Computed values

| compound | symmetry | system | method | calculated Eg [eV] |
|---|---|---|---|---|
| AlInTe3(010) | Cc, monoclinic | 12.9 Å thin film | r2SCAN+D3(BJ)-ATM | 1.0 |
| Al4NiLa2Ge2(100) | I4/mmm, tetragonal | 4.2 Å thin film | HSE | 0.0 |
| Zn4SSe3 | P3m1, trigonal | - | r2SCAN+D3(BJ)-ATM | 2.0 |
| Sn2Pb8SeS5Te4 | Amm2, orthorhombic | - | HSE | 0.8 |
| Hf2RePt | Cmmm | - | HSE | 0.0 |
| In2PdIrMg4(11-20) | P-6m2, hexagonal | 6.9 Å thin film | GGA-PBEsol | 0.0 |
| AuIrTi(100) | C2/m, monoclinic | 17.4 Å thin film | r²SCAN | 0.0 |
| Sr2La2O5 | Cmce | - | HSE | 4.9 |